Calculated properties

[ωB97X-D3(BJ)] the transition state of the gas-phase protolysis RhF6 + H2O2 → Rh(OOH)F5 + HF, doublet path: breaking rhodium–fluorine bond distance = 2.30 Å, Rh–F Mayer BO (bond being broken) = 0.28, breaking hydrogen–oxygen bond distance = 3.11 Å, H–O Mayer BO (bond being broken) = 0.00, Rh-O distance (forming bond) = 2.31 Å, Mayer bond order of the developing rhodium–oxygen bond = 0.29
[ωB97X-D3(BJ)] vapor-phase ligand metathesis of RhF₆ with Ga(CH₃)₃ giving Rh(CH₃)F₅ and Ga(CH₃)₂F: first reactant's reacting Rh–F bond length = 1.81 Å, Mayer bond index for the Rh-F bond that reacts in the first reactant = 0.90, Hirshfeld charge of Rh in the first reactant = 1.05 e, length of the reacting Ga–C bond in the second reactant = 1.97 Å, Mayer bond order of the reacting Ga-C bond in the second reactant = 1.03, Hirshfeld charge of the gallium atom in the second reactant = 0.52 e